DFT results

WC predicts that a (11-20) film of RbMgCrBr6 (about 10 Å thick) has a magnetic moment of 0.33 Bohr magnetons per atom. AM05 predicts that CoNiCu4 (space group #156) has a magnetic moment of 0.35 Bohr magnetons per atom. SOGGA gives a film with its surfaces parallel to the (11-20) planes of RbCrVCl6 (with a thickness of about 9 Å) a magnetic moment of 0.67 Bohr magnetons per atom. PBEsol predicts that a film with its surfaces parallel to the (100) planes of CuFeSb (roughly 8 Å in thickness, outermost Cu sites occupied by Au) has a magnetic moment of 0.77 Bohr magnetons per atom. HSE06 gives the (100) face of SmNi2B2C (space group #139) (slab thickness = 5.4 Å) a magnetic moment of 0.97 Bohr magnetons per atom. HSE06 predicts that the (100) face of Fe2MnGeN (space group #140) (slab thickness = 7.7 Å) (remark: not the ground state) has a magnetic moment of 1.71 Bohr magnetons per atom. PBEsol gives Co4NiAg3 (space group #65) a magnetic moment of 0.90 Bohr magnetons per atom. r2SCAN gives Ca2Co3O8 (space group #12) a magnetic moment of 0.23 Bohr magnetons per atom. r2SCAN gives Co3B (space group #62) a magnetic moment of 1.06 Bohr magnetons per atom. Measurements on it find a saturation moment per atom of 0.833 μB (Fe3C type). LDA gives Sc2ZrTi3Mn2P4 (space group #8) a magnetic moment of 0.26 Bohr magnetons per atom. vdW-DF2 gives a sheet of NbCr2Se6 (space group C2/m) (1 layer) a magnetic moment of 0.57 Bohr magnetons per atom. r²SCAN+D3(BJ)-ATM gives the (10-11) face of CaIr2O6 (space group #162) (slab thickness = 13.2 Å) (remark: doubtful) a magnetic moment of 0.22 Bohr magnetons per atom. PBEsol predicts that the (11-20) surface of Mn2Co2SiGe (space group P-6m2) (4.0 Å film) has a magnetic moment of 1.18 Bohr magnetons per atom. r2SCAN gives the (100) face of Nb2Fe (space group #139) (slab thickness = 6.2 Å) a magnetic moment of 0.67 Bohr magnetons per atom. HISS predicts that a sheet of CdMn2Br6 (space group P-31m) (2 layers) has a magnetic moment of 1.11 Bohr magnetons per atom. PBEsol gives the (100) surface of Fe3PdNi6 (space group P21/m) (12.6 Å film) a magnetic moment of 1.27 Bohr magnetons per atom.